DFT results

Crystal & Space group & System & measured & Functional & Remark & Result \\
\hline
Hf3Co3Ge2Si & P-62m & in the Ti3Co3Ge2Si lattice & - & PBEsol & - & density of states at the Fermi level 0.773 states/eV per atom \\
ordered PdSi0.25Ge0.75 & R3 & - & - & r²SCAN+rVV10 & - & density of states at the Fermi level 0.322 states/eV per atom \\
HfN & Fm-3m & P = 9 GPa & - & LAK & - & density of states at the Fermi level 0.293 states/eV per atom; mean Fermi velocity 11.16 10⁵ m/s \\
MnFePt6 & P4/mmm & (100) biaxial strain, ε = +1.5% & - & r2SCAN & - & density of states at the Fermi level 0.643 states/eV per atom; largest spin moment on one atom 4.054 μB \\
Pb2TaSnO6 & Fm-3m & - & - & PBEsol & - & density of states at the Fermi level 0.317 states/eV per atom \\
Sr2NbTiO6 & P4/mmm & P = 12 GPa & - & PBE & - & density of states at the Fermi level 0.208 states/eV per atom \\
bcc Al & - & - & - & PW91 & - & density of states at the Fermi level 0.416 states/eV per atom; mean Fermi velocity 16.44 10⁵ m/s \\
L12 FeNi3 & Pm-3m & +1% uniaxial deformation along [001] & unstrained Fe0.25Ni0.75 (Pm-3m): ordered moment = 3.1 μB (single crystal, for Fe, 300 K, atomically ordered, neutron scattering) & r2SCAN & - & density of states at the Fermi level 0.623 states/eV per atom; spin polarisation near the Fermi level -58.66 %; largest spin moment on one atom 3.188 μB; energy relative to the unstrained cell 0.531 meV/atom; uniaxial stress, positive in tension 1.709 GPa \\
MnSiS3 & - & 2D form & - & rev-vdW-DF2 & - & density of states at the Fermi level 0.428 states/eV per atom; spin polarisation near the Fermi level -41.62 %; largest spin moment on one atom 2.400 μB \\
NbMoSe3S & P3m1 & (0001) biaxial strain, ε = -1.5% & - & LDA & - & density of states at the Fermi level 0.508 states/eV per atom \\
Ba2TiRuO6 & Fm-3m & - & - & PBE & - & density of states at the Fermi level 0.234 states/eV per atom; spin polarisation near the Fermi level -99.92 %; largest spin moment on one atom 1.351 μB \\
TiTa & Cmmm & -0.5% biaxial strain in the (010) plane & - & PBEsol & - & density of states at the Fermi level 1.790 states/eV per atom; mean Fermi velocity 3.552 10⁵ m/s; energy relative to the unstrained cell 0.546 meV/atom; mean in-plane stress, positive in tension -0.894 GPa \\
SnReS2Se2 & P3m1 & - & - & r2SCAN & - & density of states at the Fermi level 0.385 states/eV per atom \\
NbGeC2 & P63mc & at 6 GPa & - & AM05 & doubtful & density of states at the Fermi level 0.407 states/eV per atom \\
CuZnSn2O6 & R3 & P = 4 GPa & - & PBE+D3 & - & density of states at the Fermi level 0.474 states/eV per atom; spin polarisation near the Fermi level -100 %; largest spin moment on one atom 0.628 μB \\
Zn2PI & P-6m2 & P = 0.5 GPa & - & r2SCAN & - & density of states at the Fermi level 0.162 states/eV per atom; mean Fermi velocity 4.531 10⁵ m/s \\
CdAuP3 & C2/m & -2% biaxial strain in the (010) plane & - & WC & - & density of states at the Fermi level 0.225 states/eV per atom; energy relative to the unstrained cell 5.593 meV/atom; mean in-plane stress, positive in tension -2.318 GPa \\
NiAs-type AlP & P63/mmc & - & - & LDA & - & density of states at the Fermi level 0.178 states/eV per atom; mean Fermi velocity 5.700 10⁵ m/s \\
Bi7Br3 & C2/m & at 3 GPa & - & revPBE & doubtful & density of states at the Fermi level 0.509 states/eV per atom \\
Cu2CdSnO4 & P-3m1 & - & - & RPBE+D3 & - & density of states at the Fermi level 0.755 states/eV per atom; largest spin moment on one atom 0.004 μB \\
ScGe2GaTe5 & P3m1 & - & - & optB86b-vdW & - & density of states at the Fermi level 0.434 states/eV per atom \\
LaAgO2 & P-6m2 & - & - & PBEsol+D3 & - & density of states at the Fermi level 0.074 states/eV per atom \\
hexagonal PtSn & - & -2% uniaxial deformation along [11-20] & - & PBEsol & - & density of states at the Fermi level 0.372 states/eV per atom; mean Fermi velocity 9.882 10⁵ m/s; energy relative to the unstrained cell 0.929 meV/atom; uniaxial stress, positive in tension -0.740 GPa \\
TaSiC2 & P63mc & - & - & r2SCAN & - & density of states at the Fermi level 0.323 states/eV per atom; shear modulus (Hill average) 113.2 GPa; Young's modulus (Hill average) 287.7 GPa; elastic constant C11 413.7 GPa; elastic constant C12 116.2 GPa; elastic constant C13 119.3 GPa \\
PbSiGe2 & P3m1 & - & - & LDA & - & density of states at the Fermi level 0.239 states/eV per atom; mean Fermi velocity 4.490 10⁵ m/s \\
Fe4SeTe3 & P3m1 & on the lattice of Mn4SeTe3 & - & PBE & - & density of states at the Fermi level 1.249 states/eV per atom; largest spin moment on one atom 3.067 μB \\
Hf3Ti3PtAl2 & Amm2 & - & - & LDA & - & density of states at the Fermi level 0.991 states/eV per atom \\
ordered W0.5Mo0.5N & Pmm2 & ε_biax = +4.5% in the (010) plane, all other strains zero & - & PBE & - & density of states at the Fermi level 0.624 states/eV per atom; mean Fermi velocity 4.500 10⁵ m/s; energy relative to the unstrained cell 90.10 meV/atom; mean in-plane stress, positive in tension 28.18 GPa \\
VSe2 & P-3m1 & on the lattice of HfSe2 & - & r2SCAN & - & density of states at the Fermi level 0.724 states/eV per atom; mean Fermi velocity 2.298 10⁵ m/s; spin polarisation near the Fermi level 78.79 %; largest spin moment on one atom 1.457 μB \\
L11 NiCu & R-3m & - & - & WC & - & density of states at the Fermi level 0.779 states/eV per atom; mean Fermi velocity 3.878 10⁵ m/s \\
HfSeTe & C2/m & -1.5% uniaxial deformation along [010] & - & PBE & - & density of states at the Fermi level 0.162 states/eV per atom \\
ordered Hf0.25Zr0.75N & P4/mmm & (001) biaxial strain, ε = -1.2% & - & RPBE & - & density of states at the Fermi level 0.300 states/eV per atom \\